Calculated properties

Crystal	Space group	Case	experiment	Theory	Result
Ba4FeZnN2	P4/mmm, no. 123	-	-	r2SCAN	mean ε2 of the transitions between bands from 800 to 2500 nm 10.7; mean absorption of a small sphere in water from 700 to 1350 nm 10.3 μm² per μm³; mean absorption of a small sphere in water from 400 to 700 nm 27.1 μm² per μm³
rock-salt nickel oxide	-	double counting: following, bands: r2scan, kelvin: 600, wavelength: 633	NiO (Fm-3m): band gap 3.6 eV	r2SCAN+DMFT at 600 K with no U on the anions	gap of the paramagnet in DMFT's optics 3.0 eV; reflectance at 633 nm by DMFT 11 %; absorption coefficient at 633 nm by DMFT 0.0 per μm; photon energy at which an insulator's absorption reaches 5 per μm by DMFT 4.4 eV; solar absorptance of a 200 nm film by DMFT 0.0 %
Cu2AgSnP7	P21/m	temperature: 600, bands: hse06, carriers: electrons, doping: 19	-	perturbation theory (r2SCAN)	electronic permittivity, as AMSET was given it 16.7
PmCu2BS4	Ama2, no. 40	(100) surface	-	r2SCAN	surface energy 0.48 J/m2